| crystal | case | theory | remark | result |
|---|---|---|---|---|
| reaction Ru(cymene)(chd)* → Ru(cymene)* + chd* on Ru(10-15) precovered with 11.8 H per nm² | 1.69 nm² cell, chd: 1,3-cyclohexadiene, cymene: p-cymene | harmonic transition-state theory on optB88-vdW//rev-vdW-DF2 | the same calculation in rev-vdW-DF2 missed its lab check on clean surfaces' barriers; the barrier may be far too high, as the path may not begin at the reactant's lowest pose; may be too fast, as any rise to the separated fragments isn't counted | decadic logarithm of the reactive sticking coefficient at 300 °C in the absence of blocking by the layer 0.0 |
| H₂O* dissociation to OH* + H* on CH₂CHCH₂/Ir(111) with 2.9 CH₂CHCH₂ species/nm² | cell cross-section 1.03 nm^2 | harmonic transition-state theory on RPBE//rev-vdW-DF2 | any barrier to entering the layer is left out | decadic logarithm of the reactive sticking coefficient at 300 °C in the absence of blocking by the layer -11.1 |
| reaction Rh(acac)(cod)* → Rh(CH3C(O)CHC(CH2)O)(cod)* + H* on Rh(111) precovered with 23.5 B per nm² | 1.57 nm² cell, acac: acetylacetonate, cod: 1,5-cyclooctadiene | harmonic transition-state theory on optB88-vdW//rev-vdW-DF2 | the same calculation in rev-vdW-DF2 missed its lab check on clean surfaces' barriers; the layer has a lower arrangement that the search missed; the surface itself rearranges; the search may have missed a lower arrangement of the layer; may be too fast, as any rise to the separated fragments isn't counted | base-10 logarithm of the reactive sticking coefficient at 300 °C 0.0 |
| dissociation of adsorbed H₂O₂ into 2 adsorbed OH on Mo(110) at a Cl precoverage of 8.9 nm⁻² | cell cross-section 1.12 nm^2 | harmonic transition-state theory on optB88-vdW//rev-vdW-DF2 | the same calculation in rev-vdW-DF2 missed its lab check on clean surfaces' barriers; the barrier may be too high, as the path starts above the reactants' lowest state; the layer rearranges into a higher form than its reference, and a lower one may exist; the saddle is mainly another motion than the bond's breaking | decadic logarithm of the reactive sticking coefficient at 300 °C in the absence of blocking by the layer -9.6 |